First-principles data

Q: What does DFT (PBEsol) give for a neutral As antisite on the Sb site (As_Sb) (site 1 of 2) in ordered InAs₀.₂₅Sb₀.₇₅ (#121) (32 atoms per supercell, pure elements as reference)?
A: The defect formation energy is -0.1 eV.

Task: estimate the DFT (PBEsol) result for Cu-site Bi (Bi_Cu) in stannite-type Cu₂HgSiTe₄ (1/8 substitution) (remark: doubtful).
Answer: substitution energy E_sub 2.1 eV

Q: What does DFT (PBEsol) give for AuFePd₂ (#123)?
A: The density of states within about 0.4 eV of the Fermi energy is 0.701 states/eV per atom, the spin polarisation of the electronic states near the Fermi level is -52.63 % and the largest on-site spin moment is 3.079 μB.

Q: What does vdW-DF3-opt2 give for ordered Hf₀.₅Zr₀.₅IrSb (#111)?
A: The mean atomic volume is 22 Å³ per atom.

Task: estimate the DFT (PBEsol) result for CrW (001) (#74) (film thickness 12.8 Å).
Answer: workfunction 4.9 eV

Task: estimate the SCAN+rVV10 result for CuFe₂Zr₃ (#123) (remark: doubtful: it includes the strain energy of another functional's geometry).
Answer: E_form -0.2 eV atom⁻¹

Q: What does r2SCAN+rVV10 give for Mo-site Pb (Pb_Mo) in MoNb₂Ru (#225) (1/8 substitution)?
A: The density of states within about 0.4 eV of the Fermi energy is 0.568 states/eV per atom.

Q: What does r2SCAN+SOC give for Mo-site In (In_Mo) (site 2 of 2) in C₇Mo₂Si₅ (#160) (12.5% In substitution)?
A: The density of states within about 0.4 eV of the Fermi energy is 0.222 states/eV per atom.